compound  space group  functional  E_f [eV/atom]  observed
FeSb2Sc3Zr3  #189  PBEsol  -0.6  -
B6N4O4Sr  #5  r2SCAN  -2.1  -
Cs2NaAcCl6  Fm-3m  r2SCAN0  -2.5  -
Li2AgF6  C2/m  r2SCAN  -2.0  -
KAgBi  P-6m2  r2SCAN  -0.2  -
tetragonal AgInSe2  -  r2SCAN  -0.5  formation enthalpy = -241.8 kJ/mol
K2PtCl6-type Cl6Rb2Te  -  HSEsol  -1.4  formation enthalpy = -1237 kJ/mol (single crystal, 298 K)
AuMnSe4  #10  r2SCAN  -0.3  -